DFT results

Within r2SCAN+D4, monoclinic NaZn2AlSe3S (Cm, No. 8) (remark: doubtful) is found to have a reciprocal of the direction-averaged inverse hole effective mass of 0.949 mₑ.

monoclinic ScBrI2 (C2/m, No. 12) was studied in HSE06+D3, where its a equals 13.45 Å, its cell length b equals 5.743 Å, its length of lattice vector c equals 7.988 Å, its crystallographic density Dx equals 4.308 g cm⁻³, its ⟨dNN⟩ equals 2.765 Å and its ∠(a, c) of the conventional cell equals 108.8 degrees.

Within HSE06, orthorhombic YSc2GaN4 (Pmm2, No. 25) is found to have an atomic volume of 14.4 Å³ per atom.

rhombohedral ordered K0.5Na0.5SnCl3 (R3, No. 146) was studied in PET-MAD-S 1.6 (machine-learned potential), where its elastic constant C44 equals 4.47 GPa, its ν (Hill average) equals 0.303, its isotropic aggregate VP equals 2.180 km/s, its aggregate shear-wave velocity VS equals 1.159 km/s and its Debye temperature ΘD from the average sound velocity equals 121.1 K.